DFT results

Calculations on TaRu3 (Pm-3m, cubic) with G0W0 from r2SCAN yield a τe at 2 eV (G₀W₀) of 8.5 fs, a mean free path for inelastic scattering of 2 eV electrons at the G0W0 level of 3.19 nm, a mean free path for inelastic scattering of 5 eV electrons at the G0W0 level of 1.4 nm, a G0W0 hole lifetime at 2 eV of 3.8 fs and a G0W0 hole inelastic mean free path at 2 eV of 1.7 nm.
With G0W0 from r2SCAN, we obtain for Ba5GeBr4 (I4/m, tetragonal) (start: r²SCAN) a τe at 2 eV (G₀W₀) of 2.4 fs, a mean free path for inelastic scattering of 2 eV electrons at the G0W0 level of 0.8 nm and a mean free path for inelastic scattering of 5 eV electrons at the G0W0 level of 0.3 nm.
With G0W0 from r2SCAN, we obtain for Pt2AuZn4 (Cmmm, orthorhombic) a τe at 2 eV (G₀W₀) of 9.7 fs, a mean free path for inelastic scattering of 2 eV electrons at the G0W0 level of 9.6 nm, a mean free path for inelastic scattering of 5 eV electrons at the G0W0 level of 3.3 nm, a G0W0 hole lifetime at 2 eV of 13.3 fs and a G0W0 hole inelastic mean free path at 2 eV of 5.7 nm.
Calculations on MoPd3 (R-3m) with G0W0 from r2SCAN yield a τe at 2 eV (G₀W₀) of 4.6 fs, a mean free path for inelastic scattering of 2 eV electrons at the G0W0 level of 2.5 nm, a mean free path for inelastic scattering of 5 eV electrons at the G0W0 level of 1.6 nm, a G0W0 hole lifetime at 2 eV of 3.2 fs and a G0W0 hole inelastic mean free path at 2 eV of 1.0 nm.
With G0W0 from r2SCAN, we obtain for B2 nitinol (Pm-3m, cubic) a τe at 2 eV (G₀W₀) of 2.3 fs, a mean free path for inelastic scattering of 2 eV electrons at the G0W0 level of 0.8 nm, a mean free path for inelastic scattering of 5 eV electrons at the G0W0 level of 0.6 nm, a G0W0 hole lifetime at 2 eV of 5.1 fs and a G0W0 hole inelastic mean free path at 2 eV of 1.2 nm.
Calculations on Zr3InN (Cmcm) with G0W0 from r2SCAN yield a τe at 2 eV (G₀W₀) of 5.6 fs, a mean free path for inelastic scattering of 2 eV electrons at the G0W0 level of 1.8 nm, a mean free path for inelastic scattering of 5 eV electrons at the G0W0 level of 0.4 nm, a G0W0 hole lifetime at 2 eV of 4.1 fs and a G0W0 hole inelastic mean free path at 2 eV of 1.0 nm.
Calculations on Ca4ReN4 (P-1, triclinic) (start: r²SCAN) with G0W0 from r2SCAN yield a τe at 2 eV (G₀W₀) of 2.45 fs, a mean free path for inelastic scattering of 2 eV electrons at the G0W0 level of 0.4 nm and a mean free path for inelastic scattering of 5 eV electrons at the G0W0 level of 0.2 nm.
Calculations on D022 titanium trialuminide with G0W0 from r2SCAN yield a τe at 2 eV (G₀W₀) of 7.1 fs, a mean free path for inelastic scattering of 2 eV electrons at the G0W0 level of 2.0 nm, a mean free path for inelastic scattering of 5 eV electrons at the G0W0 level of 1.2 nm, a G0W0 hole lifetime at 2 eV of 5.3 fs and a G0W0 hole inelastic mean free path at 2 eV of 4.3 nm.
With G0W0 from r2SCAN, we obtain for SrPtIn4 (Cmcm, orthorhombic) a τe at 2 eV (G₀W₀) of 12.37 fs, a mean free path for inelastic scattering of 2 eV electrons at the G0W0 level of 7.0 nm, a mean free path for inelastic scattering of 5 eV electrons at the G0W0 level of 1.4 nm, a G0W0 hole lifetime at 2 eV of 7.4 fs and a G0W0 hole inelastic mean free path at 2 eV of 3.6 nm.
Calculations on Sc3Pt2 (P-3m1, trigonal) with G0W0 from r2SCAN yield a τe at 2 eV (G₀W₀) of 4.8 fs, a mean free path for inelastic scattering of 2 eV electrons at the G0W0 level of 1.1 nm, a mean free path for inelastic scattering of 5 eV electrons at the G0W0 level of 0.3 nm, a G0W0 hole lifetime at 2 eV of 2.8 fs and a G0W0 hole inelastic mean free path at 2 eV of 1.4 nm.
Calculations on Pt2In3 (P-3m1, trigonal) with G0W0 from r2SCAN yield a τe at 2 eV (G₀W₀) of 16.5 fs, a mean free path for inelastic scattering of 2 eV electrons at the G0W0 level of 13.5 nm, a mean free path for inelastic scattering of 5 eV electrons at the G0W0 level of 3.39 nm, a G0W0 hole lifetime at 2 eV of 15.7 fs and a G0W0 hole inelastic mean free path at 2 eV of 8.4 nm.
With G0W0 from r2SCAN, we obtain for Ti4N (Cmmm, orthorhombic) a τe at 2 eV (G₀W₀) of 4.2 fs, a mean free path for inelastic scattering of 2 eV electrons at the G0W0 level of 1.0 nm, a mean free path for inelastic scattering of 5 eV electrons at the G0W0 level of 0.3 nm, a G0W0 hole lifetime at 2 eV of 2.0 fs and a G0W0 hole inelastic mean free path at 2 eV of 0.59 nm.
Calculations on V3S (P42/nbc, tetragonal) with G0W0 from r2SCAN yield a τe at 2 eV (G₀W₀) of 4.9 fs, a mean free path for inelastic scattering of 2 eV electrons at the G0W0 level of 0.5 nm, a mean free path for inelastic scattering of 5 eV electrons at the G0W0 level of 0.3 nm, a G0W0 hole lifetime at 2 eV of 5.9 fs and a G0W0 hole inelastic mean free path at 2 eV of 0.6 nm.
Calculations on MoP2 (Cmc21) with G0W0 from r2SCAN yield a τe at 2 eV (G₀W₀) of 13.5 fs, a mean free path for inelastic scattering of 2 eV electrons at the G0W0 level of 4.6 nm, a mean free path for inelastic scattering of 5 eV electrons at the G0W0 level of 1.2 nm, a G0W0 hole lifetime at 2 eV of 12.0 fs and a G0W0 hole inelastic mean free path at 2 eV of 3.8 nm.
With G0W0 from r2SCAN, we obtain for Zr3NbC4 (R-3m, rhombohedral) a τe at 2 eV (G₀W₀) of 10.0 fs, a mean free path for inelastic scattering of 2 eV electrons at the G0W0 level of 5.2 nm, a mean free path for inelastic scattering of 5 eV electrons at the G0W0 level of 1.26 nm, a G0W0 hole lifetime at 2 eV of 15.2 fs and a G0W0 hole inelastic mean free path at 2 eV of 7.4 nm.
With G0W0 from r2SCAN, we obtain for U2Co3Si (P63/mmc) (start: r²SCAN) a τe at 2 eV (G₀W₀) of 2.4 fs, a mean free path for inelastic scattering of 2 eV electrons at the G0W0 level of 0.2 nm, a G0W0 hole lifetime at 2 eV of 4.8 fs, a G0W0 hole inelastic mean free path at 2 eV of 0.5 nm and a mean free path for inelastic scattering of 5 eV electrons at the G0W0 level of 0.4 nm.
Calculations on BaTaSe3 (P63/mmc, hexagonal) with G0W0 from r2SCAN yield a τe at 2 eV (G₀W₀) of 4.3 fs, a mean free path for inelastic scattering of 2 eV electrons at the G0W0 level of 1.4 nm, a mean free path for inelastic scattering of 5 eV electrons at the G0W0 level of 1.0 nm, a G0W0 hole lifetime at 2 eV of 5.1 fs and a G0W0 hole inelastic mean free path at 2 eV of 1.9 nm.
Calculations on Ca2ZnN (Cmcm, orthorhombic) with G0W0 from r2SCAN yield a τe at 2 eV (G₀W₀) of 5.2 fs, a mean free path for inelastic scattering of 2 eV electrons at the G0W0 level of 2.0 nm, a mean free path for inelastic scattering of 5 eV electrons at the G0W0 level of 0.6 nm, a G0W0 hole lifetime at 2 eV of 3.2 fs and a G0W0 hole inelastic mean free path at 2 eV of 0.65 nm.
Calculations on LiHf3N4 (I4/mmm, tetragonal) with G0W0 from r2SCAN yield a τe at 2 eV (G₀W₀) of 6.8 fs, a mean free path for inelastic scattering of 2 eV electrons at the G0W0 level of 5.8 nm, a mean free path for inelastic scattering of 5 eV electrons at the G0W0 level of 1.17 nm, a G0W0 hole lifetime at 2 eV of 31.2 fs and a G0W0 hole inelastic mean free path at 2 eV of 9.5 nm.
Calculations on SrZr3N4 (R-3m) with G0W0 from r2SCAN yield a τe at 2 eV (G₀W₀) of 5.3 fs, a mean free path for inelastic scattering of 2 eV electrons at the G0W0 level of 3.4 nm, a mean free path for inelastic scattering of 5 eV electrons at the G0W0 level of 0.8 nm, a G0W0 hole lifetime at 2 eV of 9.8 fs and a G0W0 hole inelastic mean free path at 2 eV of 3.7 nm.
Calculations on ZrNb2H6 (Immm) with G0W0 from r2SCAN yield a τe at 2 eV (G₀W₀) of 4.5 fs, a mean free path for inelastic scattering of 2 eV electrons at the G0W0 level of 2.1 nm, a mean free path for inelastic scattering of 5 eV electrons at the G0W0 level of 0.7 nm, a G0W0 hole lifetime at 2 eV of 4.3 fs and a G0W0 hole inelastic mean free path at 2 eV of 2.2 nm.
Calculations on SrPtGe2 (Immm, orthorhombic) with G0W0 from r2SCAN yield a τe at 2 eV (G₀W₀) of 8.8 fs, a mean free path for inelastic scattering of 2 eV electrons at the G0W0 level of 3.4 nm, a mean free path for inelastic scattering of 5 eV electrons at the G0W0 level of 1.1 nm, a G0W0 hole lifetime at 2 eV of 5.5 fs and a G0W0 hole inelastic mean free path at 2 eV of 1.8 nm.
With G0W0 from r2SCAN, we obtain for Nb3C2 (C2/m) (start: r²SCAN) a τe at 2 eV (G₀W₀) of 8.1 fs, a mean free path for inelastic scattering of 2 eV electrons at the G0W0 level of 2.9 nm, a G0W0 hole lifetime at 2 eV of 6.2 fs, a G0W0 hole inelastic mean free path at 2 eV of 1.65 nm and a mean free path for inelastic scattering of 5 eV electrons at the G0W0 level of 0.5 nm.
With G0W0 from r2SCAN, we obtain for YAl3Ge3 (R-3) a τe at 2 eV (G₀W₀) of 12.1 fs, a mean free path for inelastic scattering of 2 eV electrons at the G0W0 level of 4.1 nm, a mean free path for inelastic scattering of 5 eV electrons at the G0W0 level of 1.3 nm, a G0W0 hole lifetime at 2 eV of 10.1 fs and a G0W0 hole inelastic mean free path at 2 eV of 3.6 nm.